DFT results

Compound  System  Functional  Remark  Result
the reaction Ru(acac)2(CO)2* → Ru(acac)2(CO)* + CO* on Ru(0001) precovered with 4.4 C2H5 per nm²  1.59 nm² cell, acac: acetylacetonate  harmonic transition-state theory on RPBE//rev-vdW-DF2  the layer rearranges into a higher form than its reference, and a lower one may exist; the search may have missed a lower arrangement of the layer; any barrier to entering the layer is left out; may be too fast, as any rise to the separated fragments isn't counted  log10 of the reaction probability per collision from the gas (300 °C, if the layer doesn't block it) -43.4
reaction Mo((CH3)3CN)2Cl2* → Mo((CH3)3CN)2Cl* + Cl* on Mo(110) precovered with 9.1 NH per nm²  in-plane cell area 1.75 nm²  harmonic transition-state theory on RPBE//rev-vdW-DF2  the layer has a lower arrangement that the search missed; the barrier may be far too high, as the path may not begin at the reactant's lowest pose; no saddle was found on the path; may be too fast, as any rise to the separated fragments isn't counted  log10 of the reaction probability per collision from the gas (300 °C, if the layer doesn't block it) -15.3
the reaction (CH3)2NNH2* → CH3N(CH2)NH2* + H* on Ir(111) precovered with 7.8 CO per nm²  1.03 nm² cell  harmonic transition-state theory on optB88-vdW//rev-vdW-DF2  the same calculation in rev-vdW-DF2 missed its lab check on clean surfaces' barriers; the layer rearranges into a higher form than its reference, and a lower one may exist; any barrier to entering the layer is left out; may be too fast, as any rise to the separated fragments isn't counted  log10 of the reaction probability per collision from the gas (300 °C, if the layer doesn't block it) -6.8
reaction Ni(CH2CHCH2)(Cp)* → Ni(CH2CHCH)(Cp)* + H* on Ni/Si-terminated NiSi(111) precovered with 2.6 H per nm²  in-plane cell area 1.16 nm²  harmonic transition-state theory on rev-vdW-DF2  this method missed its lab check on clean surfaces' barriers; the surface itself rearranges; the layer rearranges into a higher form than its reference, and a lower one may exist; may be too fast, as any rise to the separated fragments isn't counted  log10 of the reaction probability per collision from the gas (300 °C, if the layer doesn't block it) -3.9
RhCl(PF3)2(a) → RhCl(PF3)(a) + PF3(a) on silicon-precovered rhodium (211) at 4.5 Si nm⁻²  in-plane cell area 1.78 nm²  harmonic transition-state theory on r2SCAN+rVV10//rev-vdW-DF2  the same calculation in rev-vdW-DF2 missed its lab check on clean surfaces' barriers; no saddle, as the path falls straight to the products; the slab's lower magnetic state isn't used; may be too fast, as any rise to the separated fragments isn't counted; further bonds break past the saddle  log10 of the reaction probability per collision from the gas (300 °C) 0.0
reaction Ti(N(CH3)2)2Cl2* → Ti(N(CH3)2)2Cl* + Cl* on Si-terminated C54-TiSi2(111) precovered with 13.9 H per nm²  in-plane cell area 1.36 nm²  harmonic transition-state theory on r2SCAN+rVV10//rev-vdW-DF2  the same calculation in rev-vdW-DF2 missed its lab check on clean surfaces' barriers; the surface itself rearranges; may include a further rebuilding of the surface; any barrier to entering the layer is left out; may be too fast, as any rise to the separated fragments isn't counted  log10 of the reaction probability per collision from the gas (300 °C, if the layer doesn't block it) -10.0
Co(CO)3(NO)* → Co(CO)3* + NO* on the (100) face of CoSi, Co/Si-terminated, with 2.6 N(CH3)2 nm⁻² preadsorbed  in-plane cell area 1.17 nm²  harmonic transition-state theory on optB88-vdW//rev-vdW-DF2  the same calculation in rev-vdW-DF2 missed its lab check on clean surfaces' barriers; the layer rearranges into a higher form than its reference, and a lower one may exist; no saddle, as the path falls straight to the products; may be too fast, as any rise to the separated fragments isn't counted  log10 of the reaction probability per collision from the gas (300 °C, if the layer doesn't block it) 0.0